First-principles data

Task: estimate the LDA (VWN) result for PdAuIn (space group Imma, No. 74).
Answer: mean density of states in a window of roughly ±0.2 eV centred on EF 0.245 states/eV per atom

Task: estimate the HSE06 hybrid DFT result for Sc3InN4 (space group I4/mmm).
Answer: calculated Eg^dir 1.801 eV

Q: What does HSEsol give for Cu2ZnSnSeTe3 (space group Cm, No. 8) (under biaxial strain of +3% in the (001) plane)?
A: The atomic volume is 27.1 A^3/atom.

Q: What does r2SCAN+rVV10 give for CdAlSiN3 (space group P2_1, No. 4)?
A: The electron effective mass is 0.35 m_e.

Task: estimate the DFT-LDA result for CaRu2GeAs (space group I4mm, No. 107).
Answer: mean density of states in a window of roughly ±0.2 eV centred on EF 0.545 states/eV per atom

Q: What does r2SCAN meta-GGA give for Ba3S2Se (space group P-3m1, No. 164)?
A: The θD from elastic constants is 239.6 K.

Task: estimate the N12 result for HgWO4 (space group I4_1/a, No. 88).
Answer: formation energy -1.44 eV atom⁻¹
When HgWO4 (C2/c) is measured, the formation enthalpy is -937 kJ/mol (298 K).

Task: estimate the PET-OMat-S (machine-learned potential) result for ZrTi2ZnIn2 (space group I4/mmm, No. 139) (remark: without LO-TO splitting).
Answer: ω_max(Γ) 242 cm-1

Task: estimate the GAM result for antiperovskite Ca3SnO (space group Pm-3m, No. 221) (-1.5% [111] uniaxial strain) (remark: without LO-TO splitting).
Answer: ω_max(Γ) 274 cm-1

Q: What does MACE-MPA-0 (machine-learned potential) give for Ta2Mn (space group I4/mcm, No. 140)?
A: The stiffness matrix element C44 is 46.05 GPa, the maximum phonon frequency at Γ (simulation cell) is 242.0 cm-1, the isotropic Poisson ratio (VRH) is 0.399, the aggregate compressional wave velocity VP is 4.846 km/s, the transverse sound velocity vt of the polycrystalline aggregate is 1.988 km/s and the θD from elastic constants is 265.7 K.

Task: estimate the OFR2 result for MgYPdRh (space group F-43m, No. 216) (remark: doubtful: the average over energy may be far from the value at the Fermi level itself, and can even change the other way).
Answer: mean density of states in a window of roughly ±0.2 eV centred on EF 0.473 states/eV per atom

Task: estimate the r2SCAN meta-GGA result for GaAl3N3P (space group Amm2, No. 38) (-1% [010] uniaxial strain).
Answer: lattice parameter a 3.293 Å, unit-cell edge length b 6.631 Å, lattice constant c 9.289 Å, density ρ 3.662 g cm⁻³, mean NN distance 1.981 Å and min. P–1NN distance 2.171 Å

Task: estimate the r2SCAN meta-GGA result for Sr2Ag (space group I4/mmm) (on the lattice of Ba2Ag).
Answer: average Fermi velocity 4.202 10⁵ m/s, direction-averaged Drude plasma frequency 4.139 eV, intraband plasma frequency ωp (E ∥ ab) 4.067 eV, ħω_p,c 4.279 eV, ρ0λ averaged over transport directions 16.28 10⁻¹⁶ Ω m² and product of resistivity and electron mean free path in the ab plane 16.18 10⁻¹⁶ Ω m²

Task: estimate the r2SCAN meta-GGA result for NaInS (space group Cmcm, No. 63).
Answer: calculated E_gap 0.00 eV

Q: What does DFT (PBEsol) give for Rb3NaI8 (space group Cm)?
A: The minimum optical phonon frequency ω_min at the Γ point (imaginary modes negative) is 18.12 cm-1, the average ε∞ is 6.029 and the n∞ (orientational average) is 2.455.

Task: estimate the DFT (PBEsol) result for Zn4SSe2Te (space group Pmm2, No. 25) (remark: without LO-TO splitting).
Answer: ω_max(Γ) 286 cm-1